Simulation summary

Task: estimate the r2SCAN ΔSCF on HSE06 geometries result for a Si atom (bonded to 4 O at 1.59 to 1.63 Å; 1.6 Å into the amorphous SiO2 from the interface) in a stack of Si(001) with an overlayer of SiO2 (remark: atoms' shifts narrowly missed their lab check; one small model of the interface; the frozen core made Si's shifts 12% too large in test molecules; includes this model's interface dipole).
Answer: Si 2p CLS vs. mean BE inside the Si 3.80 eV